## RP-phase Ba2HfO4, film orientation: (001), biaxial strain: +2%, space group: P42/ncm, axes: ideal Ruddlesden-Popper cell with a ≤ b
LDA results
remark: not checked against measurements; functionals give different space groups
a-axis lattice constant: 4.197 angstrom
cell length b: 4.197 angstrom
lattice parameter c: 13.038 angstrom
volume per formula unit: 114.85 Å^3
avg. ∠M–X–M (X = anion linking MX₆ octahedra): 176.8 deg

## polar orthorhombic (Pca21) HfO2 with Al on 3.12% of the cation sites and Nb on 3.12% of the cation sites, stress-free, one quasi-random Hf30AlNbO64 cell
r²SCAN results
remark: not checked against measurements
a-axis lattice constant: 5.249 angstrom
b-axis length: 5.013 angstrom
lattice constant c: 5.048 angstrom

## planar-constrained hexagonal h-GaN with 4.17% of the cations replaced by B, +1% biaxial strain relative to the wurtzite phase's (0001) plane, one Ga46B2N48 SQS cell
GGA-PBEsol results
remark: not checked against measurements
a-axis lattice constant: 3.187 angstrom
lattice constant c: 5.060 angstrom

## planar-constrained hexagonal h-Al0.75Sc0.25N with 8.33% of the cations replaced by La, 0% biaxial strain relative to the wurtzite phase's (0001) plane, one Al32Sc12La4N48 SQS cell
r²SCAN+rVV10 results
remark: not checked against measurements
a-axis lattice constant: 3.292 angstrom
lattice constant c: 4.701 angstrom